crystal & space group & case & functional & result \\
\hline
ordered AuGaTe$_{1.5}$Se$_{0.5}$ & C2 & biaxial ε$_∥$ = -3.6%, (001) plane & r²SCAN+D3(BJ) & energy relative to the unstrained cell 17.64 meV/atom; mean in-plane stress, positive in tension -2.858 GPa \\
ordered Zr$_{0.5}$Ti$_{0.5}$PtSi & P-4m2 & biaxial ε$_∥$ = -1.5%, (001) plane & DFT (r2SCAN) & energy relative to the unstrained cell 6.023 meV/atom; mean in-plane stress, positive in tension -3.564 GPa \\
ordered GaP$_{0.2}$As$_{0.2}$Sb$_{0.6}$ & R3m & ε_[11-20] = +0.5%, uniaxial & DFT-PBEsol & energy relative to the unstrained cell 0.140 meV/atom; uniaxial stress, positive in tension 0.370 GPa \\
Rb$_2$TlI$_3$ & Immm & biaxial ε$_∥$ = -1.5%, (001) plane & PET-OMat-S (machine-learned potential) & energy relative to the unstrained cell 1.277 meV/atom; mean in-plane stress, positive in tension -0.280 GPa \\
ordered Mg$_{0.4}$Hg$_{0.6}$Se$_{0.6}$Te$_{0.4}$ & R3m & biaxial ε$_∥$ = +3%, (0001) plane & DFT-PBEsol & energy relative to the unstrained cell 12.55 meV/atom; mean in-plane stress, positive in tension 2.174 GPa \\
ordered Mg$_{0.6}$Zn$_{0.4}$O & C2/m & biaxial ε$_∥$ = +0.75%, (010) plane & r²SCAN+D3(BJ) & energy relative to the unstrained cell 1.249 meV/atom; mean in-plane stress, positive in tension 2.833 GPa \\
B3 MgTe & - & ε = +2.4% along [110], all other strain components zero & DFT (LDA) & energy relative to the unstrained cell 2.970 meV/atom; uniaxial stress, positive in tension 1.366 GPa \\
cubic BAs & - & sheared by +1.8% between the [110] and [001] axes & DFT-PBEsol & energy relative to the unstrained cell 2.050 meV/atom; shear stress 2.677 GPa \\